Computed values

GeSi5C6 (Pmm2) (keeping the SnSi5C6 lattice) was studied in HISS, where its calculated lowest direct bandgap equals 2.700 eV.
LuSc3O6 (R3) was studied in HSE06, where its calculated lowest direct bandgap equals 6.292 eV.